Simulation summary

Formula & System & Theory & Remark & Binding energy E$_b$ of the indium 3d5/2 level with respect to the vacuum level of the surface without adsorbates (calibrated to one measured line) [eV] \\
\hline
hydroxylated cubic bixbyite In$_2$O$_3$(111) (3.4 bridging OH/nm²) & surface In atom (bonded to 5 O; 1.5 Å below the adsorbate-free surface's top heavy atom) beside the adsorbed product of the step O-H* + Ta(NMe2)5 → O-Ta(NMe2)4* + HNMe2, surface coverage 0.56 nm⁻² & r2SCAN ΔSCF on r2SCAN+rVV10 geometries & its lab check passed, but had no case like this; its calibration, in a metal, may not carry over; the product may have lower forms & 448.66 \\
bare, unpassivated amorphous Al$_2$O$_3$ & In atom (bonded to 2 C, and to O of the surface) of intact adsorbed InMe3, surface coverage 0.90 nm⁻² & PBEsol ΔSCF on r2SCAN+rVV10 geometries & its lab check passed, but had no case like this; one small patch, and a learned potential made the glass; partly dissociated, with a bond stretched by over 18%; its calibration, in a metal, may not carry over; at best metastable, as a reacted form is lower & 450.84 \\
non-crystalline InGaZnO$_4$ carrying 6.9 OH per nm² of surface & In atom (bonded to 3 C, and to O of the surface) of intact adsorbed (3-dimethylaminopropyl)dimethylindium, surface coverage 0.86 nm⁻² & HSE06 ΔSCF on r2SCAN+rVV10 geometries & its lab check passed, but had no case like this; one small patch, and a learned potential made the glass; the surface is metastable, as it has a lower form; partly dissociated, with a bond stretched by over 18%; its calibration, in a metal, may not carry over; a bond of the surface opens & 448.58 \\
bare, unpassivated (110) InP & surface In atom (bonded to 3 P, and to O of the adsorbate; 2.5 Å below the adsorbate-free surface's top heavy atom) beside intact adsorbed O2, surface coverage 0.68 nm⁻² & HSE06 ΔSCF on r2SCAN+rVV10 geometries & its lab check passed, but had no case like this; its calibration, in a metal, may not carry over; a bond of the surface opens & 449.36 \\
NH$_2$/NH-terminated β-Si$_3$N$_4$(10$\bar{1}$0) with 4.5 NH$_2$ nm⁻² and 4.5 NH nm⁻² & In atom (bonded to 3 C, and to N of the surface) of intact adsorbed InMe3, surface coverage 0.76 nm⁻² & PBEsol ΔSCF on r2SCAN+rVV10 geometries & its lab check passed, but had no case like this; its calibration, in a metal, may not carry over & 447.99 \\
OH-terminated α-cristobalite SiO$_2$(101) bearing 4.9 single Si–OH groups per square nanometer & In atom (bonded to 3 Br, and to O of the surface) of intact adsorbed InBr3, surface coverage 0.61 nm⁻² & HSE06 ΔSCF on r2SCAN+rVV10 geometries & its lab check passed, but had no case like this; its calibration, in a metal, may not carry over & 451.69 \\
bare, unpassivated (110) In$_{0.5}$Ga$_{0.5}$As & surface In atom (bonded to 3 As, and to 2 F of the adsorbate; 2.4 Å below the adsorbate-free surface's top heavy atom) beside reacted ClF3 (split into Cl (on As and In), F (on Ga), F (on In) and F (on Ga and In)), surface coverage 0.69 nm⁻² & r2SCAN ΔSCF on r2SCAN+rVV10 geometries & its lab check passed, but had no case like this; the alloy is an ordered stand-in; its calibration, in a metal, may not carry over; other products may be lower & 449.23 \\